Calculations on Ti₅WO₁₃ (titanium tungsten oxide) in P-1 with HSE06, of the electrons alone, at long wavelengths yield a refractive index of 2.387 and a birefringence of 0.114. Calculations on BeGa₄S₇ (beryllium gallium sulfide) in C2 (temperature: 300) with Boltzmann equation in the hybrid HSE06 yield a mean lattice thermal conductivity in HSE06 at 300 K of 11.8 W/(m K), a lattice thermal conductivity in its worst direction at 300 K by the Boltzmann equation in HSE06 of 10.54 W/(m K), a ratio of the best direction's lattice thermal conductivity to the worst's at 300 K by the Boltzmann equation in HSE06 of 1.22, a mean width of the phonons, as a share of their frequency, at 300 K by the Boltzmann equation in HSE06 of 0.82 % and a share of the lattice thermal conductivity that is tunnelling between modes at 300 K by the Boltzmann equation in HSE06 of 0.79 %. Calculations on zinc-blende ZnS (temperature: 300) with Boltzmann equation in r2SCAN+rVV10 yield a mean lattice thermal conductivity at 300 K by the Boltzmann equation in r2SCAN of 38.64 W/(m K), a lattice thermal conductivity in r2SCAN with dispersion forces at 300 K in the worst direction of 38.6 W/(m K), a ratio of the best direction's lattice thermal conductivity to the worst's at 300 K by the Boltzmann equation in r2SCAN of 1.00, a mean width of the phonons, as a share of their frequency, at 300 K by the Boltzmann equation in r2SCAN of 1.53 % and a share of the lattice thermal conductivity that is tunnelling between modes at 300 K by the Boltzmann equation in r2SCAN of 1.15 %. In experiments on ZnS (F-43m), the thermal conductivity is 27 W/(m K) (cubic, single crystal, undoped). Calculations on NaZnMoO₄(OH) in Pnma with the Bethe-Salpeter equation (on r2SCAN's bands) yield a binding energy of the lowest singlet exciton by the Bethe-Salpeter equation of 1.331 eV, a height of the lowest singlet exciton above the lowest triplet of 375.2 meV, a best-polarised oscillator strength of the first bright exciton of 0.5 per nm³, a total oscillator strength of the first bright exciton of 0.16 per nm³, a separation of the lowest singlet from the first that isn't dark of 0.000 meV and a height of the first bright exciton above the lowest singlet of 355 meV. With DFT (PBEsol), we obtain for DyAlB4 in Cmmm a phonon-limited resistivity at 300 K along the best direction of 6.37 μΩ cm, a ratio of the highest to the lowest resistivity by direction of 3.03, a phonon-limited resistivity at 77 K by Ziman's formula of 0.66 μΩ cm, a rise of the phonon-limited resistivity with temperature at 300 K of 0.534 % per K, a Drude lifetime of the electrons at 300 K of 25.4 fs and a plasma energy in PBEsol of 4.20 eV. Calculations on BiGaSe2 in R-3m with r2SCAN+rVV10, from the Fermi surface yield a mean plasma frequency of 4.51 eV. Calculations on Sm₃BiO₃ (samarium bismuth oxide) in P4₂/mnm with DFT (r2SCAN) yield a density of 8.24 g/cm³. Calculations on PbBi₈Se (lead bismuth selenide) in Imm2 with r2SCAN+rVV10 yield a mean absorption of a small sphere in water from 400 to 700 nm of 8.5 μm² per μm³. Calculations on CuCdAuSiTe4 in I-4 (temperature: 300, bands: hse06, carriers: electrons, doping: 19) with phonons at Γ and the response to a field (r2SCAN+rVV10) yield a static permittivity, as AMSET was given it of 15.0 and a polar phonon's effective energy of 13 meV. Calculations on the (10-10) face of Zr₃SiC₂ in P6₃/mmc with DFT (r2SCAN) yield a work function of 3.20 eV. Calculations on Sb4B2O9 in P21212 with hybrid DFT (HSE06) yield a computed band gap of 4.26 eV. Calculations on Pd3Zn2 in Cmmm with DFT (r2SCAN) yield a bulk modulus of 162 GPa.